DFT results

RhCl3 on Si-terminated MnP-type RhSi(011) (cell axes b < a < c) pre-covered with 15.2 H/nm², slab area 1.58 × 10⁻¹⁴ cm² per cell / rev-vdW-DF2 (remark: an adsorbed state may be short-lived) / nearest surface Si distance from adsorbate Rh: 2.25 Å / shortest bond from adsorbate Rh to surface Rh: 2.85 Å / nearest surface Si distance from adsorbate Cl: 2.18 Å / largest Rh-Cl bond length inside the adsorbate: 2.49 Å